Q: What does r2SCAN meta-GGA give for the recoil ejection of Cl from the surface of hydrogen-terminated Si0.5Ge0.5 (100)-(2×1) with singly capped dimer atoms, modified by adding 2.4 × 10¹⁴ cm⁻² of HCl (T = 0 K, cell area A = 1.22 nm², outward recoil ⊥ surface, outermost Cl bound to 1 surface Si) (remark: Bader's method divides the host's own bonds unreliably)?
A: The mean Bader charge on the bonded Si neighbors before the kick is 2.14 e.

Q: What does r2SCAN meta-GGA give for the recoil ejection of I from the surface of Si(100)-(2×1):H surface (one H per dimer atom) after substitution of I for H at 3.4 sites/nm² (T = 0 K, cell area A = 1.18 nm², outward recoil ⊥ surface, outermost I bound to 1 surface Si) (remark: Bader's method divides the host's own bonds unreliably)?
A: The mean Bader charge on the bonded Si neighbors before the kick is 0.38 e.